First-principles data

At the HSE06 level, triclinic O32Sc8V7W in P1 shows a calculated band gap of 2.13 eV. According to r²SCANh, triclinic AsIr6O36Sc17 in P1 has a calculated band gap of 3.28 eV. At the HSE06 level, double perovskite Ca2O6SbSc shows a calculated least direct gap of 5.94 eV and a calculated band gap with spin-orbit coupling of 5.76 eV. At the r2SCAN level, Ti2NiAl3 in P63/mmc shows a formation energy of -0.54 eV per atom.